Q: What does r2SCAN give for Pd5Mn2V (space group Pbam, no. 55)?
A: The 3d orbital population per V atom (occupied states) is 3.7, the centre of gravity of the occupied V 3d states with respect to the Fermi energy is -1.72 eV, the 3d orbital population per Mn atom (occupied states) is 5.5, the centre of gravity of the occupied Mn 3d states with respect to the Fermi energy is -3.04 eV, the 4d orbital population per Pd atom (occupied states) is 9.4 and the centre of gravity of the occupied Pd 4d states with respect to the Fermi energy is -3.12 eV.